DFT results

| Formula | System | Theory | Remark | -1/-2 trap level above the valence band edge of amorphous In2O3 [eV] |
|---|---|---|---|---|
| oxygen interstitial near the heterointerface of an amorphous HfO2 film on amorphous In2O3 | at a depth of 2.5 Å in amorphous HfO2 from interface 1, bonded to 2 Hf + 1 O for q = +2 and to 3 Hf for q = -2 | r²SCAN | one site in one model; one charge is only metastable; includes a wider rearrangement of the stack; the defect moves or rebonds away from this site; not converged with the cell's size; its depth differs with its charge; the same calculation in HSE06 missed its lab check | -0.36 |